Computed values

At the r²SCAN+rVV10 level, Sb8Se3S9 in P-1 shows an elastic modulus c45 of 0.1 GPa, an elastic modulus c46 of 0.0 GPa and an elastic modulus c56 of 0.1 GPa.

At the DFT (r2SCAN) level, MgMnSc4S8 in R3m shows an elastic modulus c11 of 121 GPa, an elastic modulus c12 of 61.0 GPa, an elastic modulus c13 of 51.3 GPa, an elastic modulus c33 of 113 GPa, an elastic modulus c44 of 19.7 GPa and an elastic modulus c14 of 8.6 GPa.

According to DFT (r2SCAN), Mg3MoO6 in R-3 has an elastic modulus c11 of 256 GPa, an elastic modulus c12 of 100 GPa, an elastic modulus c13 of 98.6 GPa, an elastic modulus c33 of 211 GPa, an elastic modulus c44 of 78.7 GPa and an elastic modulus c14 of -9.4 GPa.

At the DFT (r2SCAN) level, Y₃Rh₉In₃Si₂ in P6̄2m, #189 shows an elastic modulus c11 of 230 GPa, an elastic modulus c12 of 96.7 GPa, an elastic modulus c13 of 140 GPa, an elastic modulus c33 of 213 GPa and an elastic modulus c44 of 83.2 GPa.

According to DFT (r2SCAN), La₂Pt₃Ga₆ in P6̄2m, #189 has an elastic modulus c11 of 145 GPa, an elastic modulus c12 of 92.0 GPa, an elastic modulus c13 of 79.4 GPa, an elastic modulus c33 of 129 GPa and an elastic modulus c44 of 25.9 GPa.

According to DFT (r2SCAN), Ti2MnCoPt2Al2 in P-4m2 has an elastic modulus c11 of 343 GPa, an elastic modulus c12 of 91.0 GPa, an elastic modulus c13 of 147 GPa, an elastic modulus c33 of 295 GPa, an elastic modulus c44 of 127 GPa and an elastic modulus c66 of 76.6 GPa.

At the DFT (r2SCAN) level, ZrIr in Pnma, #62 shows an elastic modulus c44 of 65.4 GPa, an elastic modulus c55 of 62.8 GPa and an elastic modulus c66 of 84.4 GPa.

According to DFT (r2SCAN), ScNbP in Pnma, #62 has an elastic modulus c11 of 267 GPa, an elastic modulus c12 of 96.1 GPa, an elastic modulus c13 of 74.9 GPa, an elastic modulus c22 of 252 GPa, an elastic modulus c23 of 89.9 GPa and an elastic modulus c33 of 290 GPa.

According to DFT (r2SCAN), Sc2Si in Pnma has an elastic modulus c44 of 52.5 GPa, an elastic modulus c55 of 48.0 GPa and an elastic modulus c66 of 62.6 GPa.

According to DFT (r2SCAN), AgZn3F8 in Cm has an elastic modulus c11 of 74.2 GPa, an elastic modulus c12 of 35.9 GPa, an elastic modulus c13 of 22.8 GPa, an elastic modulus c22 of 116 GPa, an elastic modulus c23 of 17.7 GPa and an elastic modulus c33 of 85.5 GPa.

At the r²SCAN+U level, MnO(SeO₄) in C2/c, #15 shows an elastic modulus c11 of 90.4 GPa, an elastic modulus c12 of 60.6 GPa, an elastic modulus c13 of 54.7 GPa, an elastic modulus c22 of 144 GPa, an elastic modulus c23 of 42.9 GPa and an elastic modulus c33 of 242 GPa.

According to DFT (r2SCAN), MgAu₃ in Cmcm, #63 has an elastic modulus c11 of 169 GPa, an elastic modulus c12 of 109 GPa, an elastic modulus c13 of 98.8 GPa, an elastic modulus c22 of 188 GPa, an elastic modulus c23 of 94.3 GPa and an elastic modulus c33 of 184 GPa.

At the DFT (r2SCAN) level, Sc₆MgSn in P4/mmm, #123 shows an elastic modulus c11 of 96.8 GPa, an elastic modulus c12 of 43.7 GPa, an elastic modulus c13 of 42.2 GPa, an elastic modulus c33 of 92.4 GPa, an elastic modulus c44 of 48.8 GPa and an elastic modulus c66 of 51.6 GPa.

According to DFT (r2SCAN), Y4Fe3Ga16 in P4/mmm has an elastic modulus c11 of 154 GPa, an elastic modulus c12 of 54.8 GPa, an elastic modulus c13 of 46.3 GPa, an elastic modulus c33 of 165 GPa, an elastic modulus c44 of 52.8 GPa and an elastic modulus c66 of 70.9 GPa.

At the DFT (r2SCAN) level, SrP₂TeO₈ in P2₁/c, #14 shows an elastic modulus c44 of 44.6 GPa, an elastic modulus c55 of 59.1 GPa, an elastic modulus c66 of 37.4 GPa, an elastic modulus c15 of 20.2 GPa, an elastic modulus c25 of 3.6 GPa and an elastic modulus c35 of 22.7 GPa.

According to DFT (r2SCAN), Sc6AsP2S3 in C2/m has an elastic modulus c11 of 216 GPa, an elastic modulus c12 of 39.0 GPa, an elastic modulus c13 of 41.3 GPa, an elastic modulus c22 of 189 GPa, an elastic modulus c23 of 73.5 GPa and an elastic modulus c33 of 183 GPa.

At the DFT (r2SCAN) level, Y2NiS in Cmcm shows an elastic modulus c44 of 47.4 GPa, an elastic modulus c55 of 71.4 GPa and an elastic modulus c66 of 39.3 GPa.

According to DFT (r2SCAN), pyrochlore Y₂Rh₂O₇ has an elastic modulus c11 of 337 GPa, an elastic modulus c12 of 145 GPa and an elastic modulus c44 of 92.2 GPa.

At the DFT (r2SCAN) level, SrMgSi₂P₄ in I4̄, #82 shows an elastic modulus c11 of 143 GPa, an elastic modulus c12 of 56.5 GPa, an elastic modulus c13 of 46.2 GPa, an elastic modulus c33 of 51.2 GPa, an elastic modulus c44 of 36.2 GPa and an elastic modulus c66 of 21.7 GPa.

At the DFT (r2SCAN) level, Sc₅TiP₆ in C2/m, #12 shows an elastic modulus c11 of 203 GPa, an elastic modulus c12 of 54.6 GPa, an elastic modulus c13 of 68.1 GPa, an elastic modulus c22 of 204 GPa, an elastic modulus c23 of 68.3 GPa and an elastic modulus c33 of 190 GPa.

According to r²SCAN+rVV10, Bi₃SbSe₃ in P2₁/m, #11 has an elastic modulus c46 of 6.2 GPa.

At the r²SCAN+rVV10 level, C₁₀H₁₈Cu₃N₄O₁₆P₄ in P1̄, #2 shows an elastic modulus c44 of 42.2 GPa, an elastic modulus c55 of 15.5 GPa, an elastic modulus c66 of 15.6 GPa, an elastic modulus c14 of -2.7 GPa, an elastic modulus c15 of 7.2 GPa and an elastic modulus c16 of 4.2 GPa.

At the DFT (r2SCAN) level, Sr₄Ag in Fdd2, #43 shows an elastic modulus c11 of 28.6 GPa, an elastic modulus c12 of 9.1 GPa, an elastic modulus c13 of 8.7 GPa, an elastic modulus c22 of 25.4 GPa, an elastic modulus c23 of 10.1 GPa and an elastic modulus c33 of 23.1 GPa.

At the r²SCAN+rVV10 level, SiH₃I in P2₁/c, #14 shows an elastic modulus c11 of 12.4 GPa, an elastic modulus c12 of 3.3 GPa, an elastic modulus c13 of 6.7 GPa, an elastic modulus c22 of 15.3 GPa, an elastic modulus c23 of 5.8 GPa and an elastic modulus c33 of 12.6 GPa.

According to r²SCAN+rVV10, BaPdSb₂ in Cmcm, #63 has an elastic modulus c11 of 90.5 GPa, an elastic modulus c12 of 43.4 GPa, an elastic modulus c13 of 39.1 GPa, an elastic modulus c22 of 107 GPa, an elastic modulus c23 of 52.5 GPa and an elastic modulus c33 of 108 GPa.

According to DFT (r2SCAN), Ca₂Cu₂Zn in C2/c, #15 has an elastic modulus c11 of 78.2 GPa, an elastic modulus c12 of 30.0 GPa, an elastic modulus c13 of 48.1 GPa, an elastic modulus c22 of 80.6 GPa, an elastic modulus c23 of 36.3 GPa and an elastic modulus c33 of 78.8 GPa.

At the DFT (r2SCAN) level, ordered Sn₀.₅Ge₀.₅F₃ in C2/m, #12 shows an elastic modulus c44 of 21.5 GPa, an elastic modulus c55 of 30.5 GPa, an elastic modulus c66 of 26.5 GPa, an elastic modulus c15 of 11.8 GPa, an elastic modulus c25 of -4.6 GPa and an elastic modulus c35 of 19.4 GPa.

According to DFT (r2SCAN), Pd₃Sn₄ in C2/m, #12 has an elastic modulus c46 of 5.6 GPa.

According to DFT (r2SCAN), Pt₆InSn in P4/mmm, #123 has an elastic modulus c11 of 303 GPa, an elastic modulus c12 of 182 GPa, an elastic modulus c13 of 180 GPa, an elastic modulus c33 of 303 GPa, an elastic modulus c44 of 82.6 GPa and an elastic modulus c66 of 83.3 GPa.

At the DFT (r2SCAN) level, CaLa₂F₈ in C2/m, #12 shows an elastic modulus c46 of 4.4 GPa.

At the DFT (r2SCAN) level, Cr in Pm-3n shows an elastic modulus c11 of 537 GPa, an elastic modulus c12 of 144 GPa and an elastic modulus c44 of 90.0 GPa.

According to r²SCAN+rVV10, K₄BaV₂S₈ in Ibam, #72 has an elastic modulus c11 of 50.0 GPa, an elastic modulus c12 of 12.2 GPa, an elastic modulus c13 of 16.8 GPa, an elastic modulus c22 of 41.3 GPa, an elastic modulus c23 of 15.7 GPa and an elastic modulus c33 of 49.9 GPa.